Computed values

With hybrid DFT (HSE06), we obtain for cubic double perovskite NbAlSr$_{2}$O$_{6}$ a theoretical VBM–CBM gap of 4.6 eV.
Calculations on dhcp Pd with HSE12s yield an electronic density of states near the Fermi level (within about 0.2 eV) of 1.433 states/eV per atom and a mean carrier speed at the Fermi energy of 2.988 10⁵ m/s.